DFT results

| formula | system | theory | remark | enthalpy at 298 K relative to the separated reactants [kJ/mol] |
|---|---|---|---|---|
| reactant complex of the gas-phase oxidative addition RhCp + HCl → RhHCpCl | in the S = 1 spin state | r2SCAN-D4//ωB97X-D3(BJ) | not checked against measurements | -64.1 |
| product complex for the gas-phase abstraction reaction AlH(CH3)2 + NH2 → AlH(CH2)(CH3) + NH3 | doublet state | r2SCAN-D4//ωB97X-D3(BJ) | not checked against measurements | -138.2 |